Calculations on Ge3Cl2Br4 (P-3m1) with r2SCAN+rVV10 yield a lattice constant a of 3.952 Å, a lattice constant c of 18.50 Å, a density of 4.035 g/cm³, a mean distance to the nearest neighbour of 2.753 Å, a shortest distance from Ge to its first shell of neighbours of 2.686 Å and a longest distance from Ge to its first shell of neighbours of 2.809 Å.
Calculations on AlGaBSb3 (Cm) with LDA (VWN) (remark: doubtful: the gap is so narrow that the bands may be crossed or inverted) yield a computed smallest direct gap of 0.314 eV.
Calculations on PdVTa4 (Amm2) (uniaxial strain ε = +1% along [100]) with DFT (r2SCAN) yield a density of states within about 0.2 eV of the Fermi level of 0.857 states/eV per atom, an energy relative to the unstrained cell of 0.792 meV/atom and a uniaxial stress, positive in tension of 1.531 GPa.
Calculations on Ni4PtFe2Mn (P4/mmm) with DFT (PBEsol) (remark: doubtful) yield a magnetocrystalline anisotropy (positive for an easy axis) of -0.399 meV/atom and a magnetocrystalline anisotropy per volume (positive for an easy axis) of -5.578 MJ/m³.
With EAM (force field), we obtain for CoAgCu5 (R3m) (remark: without LO-TO splitting) a highest zone-center phonon frequency of 278 cm-1.
With TM, we obtain for Mg3N2 (P-3m1) (-1.5% equibiaxial strain in (11-20)) a mean electron effective mass of 0.18 m_e.
Calculations on RhZrLiGe (F-43m) with PBEsol+DMFT yield a computed band gap of 1.58 eV.
With DFT (PBEsol), we obtain for brannerite-type Ti2UO6 (remark: doubtful) a computed band gap of 0.00 eV.
With MACE-MPA-0 (machine-learned potential), we obtain for FeCo3Pd (P-1) (+1% uniaxial strain along [010]) an energy relative to the unstrained cell of 0.693 meV/atom and a uniaxial stress, positive in tension of 1.833 GPa.
Calculations on Ni2Cr3 (P4/mmm) with MEAM (force field) yield a lowest optical phonon at the zone centre (negative if imaginary) of 97.02 cm⁻¹.
Calculations on Zr4LiC2Bi (P-6m2) with MACE-MPA-0 (machine-learned potential) yield an elastic constant C44 of 33.58 GPa, a Poisson's ratio (Hill average) of 0.264, a longitudinal speed of sound in a polycrystal of 4.163 km/s, a transverse speed of sound in a polycrystal of 2.357 km/s and an elastic Debye temperature of 294.9 K.
Calculations on Na2ZrF6 (P-31m) with DD-r2SCANH yield a computed band gap of 13.27 eV.
Calculations on CaRuO4 (I41/a) with DFT (r2SCAN) (remark: not the ground state) yield a largest spin moment on one atom of 1.113 μB.
Calculations on Rb2Li2ZrSe4 (C222) with TASK yield a mean electron effective mass of 1.71 m_e.
With vdW-DF2, we obtain for RhTeBr (P3m1) a bulk modulus of 28 GPa.
Calculations on Ag3Fe (Pm-3m) with PET-OMat-S (machine-learned potential) (remark: not the ground state; without LO-TO splitting) yield a highest zone-center phonon frequency of 175 cm-1.
Calculations on GeC (P3m1) (-3% equibiaxial strain in (0001)) with DFT (r2SCAN) yield a density of states within about 0.2 eV of the Fermi level of 0.172 states/eV per atom.
With HISS, we obtain for ScGe2 (Cmcm) (+3.38% [100]/[001] shear strain) a density of states within about 0.2 eV of the Fermi level of 0.307 states/eV per atom, an energy relative to the unstrained cell of 5.712 meV/atom and a shear stress of 3.033 GPa.
With hybrid DFT (HSE06), we obtain for MoAg2MgSe4 (I-4) (remark: not the ground state) a bulk modulus of 48 GPa.
Calculations on ordered Hf0.5Zr0.5O2 (Pmmn) with DFT (r2SCAN) yield a mean electron effective mass of 1.00 m_e.
Calculations on Mg2RhAl3 (R-3m) (at 10 GPa) with PET-OMat-S (machine-learned potential) yield a shear modulus (Hill average) of 75.98 GPa, a Young's modulus (Hill average) of 192.7 GPa, an elastic constant C11 of 225.2 GPa, an elastic constant C12 of 83.38 GPa, an elastic constant C13 of 85.38 GPa and an elastic constant C33 of 297.6 GPa.
Calculations on Mn3Na2Cl8 (R-3m) (up-up-down spin configuration) with hybrid DFT (HSE06) yield a largest spin moment on one atom of 4.563 μB and an energy relative to the parallel start of -2.639 meV per Mn atom.
Calculations on Mg2InBi5 (I4/mmm) with DFT (r2SCAN) (remark: doubtful: it relaxed to a cell whose proportions differ from the given one's by over 8%; without LO-TO splitting) yield a highest zone-center phonon frequency of 108 cm-1.
Calculations on C15 LaOs2 (Fd-3m) with hybrid DFT (HSE06) yield a density of states within about 0.2 eV of the Fermi level of 0.780 states/eV per atom.